[WC] AlGa2PSb2 (space group P3m1) (remark: doubtful: it includes the strain energy of another functional's geometry): E_f = -0.21 eV/atom
[DFT-HSE06] Ga3InAs4 (space group R3m): E_f = -0.42 eV/atom
[DFT-HSE06] La2MgY (space group Fm-3m): E_f = -0.01 eV/atom
[DFT-r2SCAN] Zn2Ag2Eu (space group I4/mmm): E_f = -0.23 eV/atom
[AM05] Al6TiHf (space group P4/mmm): E_f = -0.38 eV/atom
[rVV10] ZrSn2S3Se3 (space group P3m1): E_f = -0.76 eV/atom
[vdW-DF] InAlZnO4 (space group Imma): E_f = -2.13 eV/atom
[PET-MAD-S 1.6 (machine-learned potential)] Pb3ZnS3Se (space group R3m): E_f = -0.64 eV/atom
[DFT-HSE06] Ga5AgSc3 (space group P-62m): E_f = -0.59 eV/atom
[r2SCAN+D4] Ga3InPSb3 (space group Amm2): E_f = -0.17 eV/atom
[DFT-PBEsol] PdCoNb (space group Imm2): E_f = -0.19 eV/atom
[RPA@r2SCAN] scheelite-type MoSrO4: E_f = -2.65 eV/atom [experimental value: formation enthalpy = -369.8 kcal/mol, or -2.673 eV/atom (298 K)]
[vdW-DF] Sb4SSe5 (space group C2/m) (remark: doubtful: it includes the strain energy of another functional's geometry): E_f = -0.17 eV/atom
[SevenNet-l3i5 (machine-learned potential)] HfSb2 (space group P4/nmm): E_f = -0.35 eV/atom
[DFT (LDA)] InAlY2Br8 (space group P-1): E_f = -1.71 eV/atom
[PET-OMat-S (machine-learned potential)] Al2SiSe (space group I-42d): E_f = -0.30 eV/atom
[DFT-PBEsol] IrMn (space group Cmmm) (remark: not the ground state): E_f = -0.13 eV/atom
[PET-OMAD-S (machine-learned potential)] Al2SSe2 (space group Cc): E_f = -0.88 eV/atom
[DFT-r2SCAN] GaCoSr (space group P4/nmm): E_f = -0.17 eV/atom
[DFT-PBEsol] Cd2Si2P3As (space group C2): E_f = -0.17 eV/atom
[GAM] SnInAu6 (space group P-6m2) (remark: doubtful: it relaxed to a cell whose proportions differ from the given one's by over 8%): E_f = -0.11 eV/atom
[DFT (LDA)] GaTi3 (space group Pm-3n): E_f = -0.38 eV/atom
[DFT-PBEsol] gamma-AgMgSb: E_f = -0.25 eV/atom
[r2SCAN+SOC] YPt2Al3 (space group P6/mmm): E_f = -1.08 eV/atom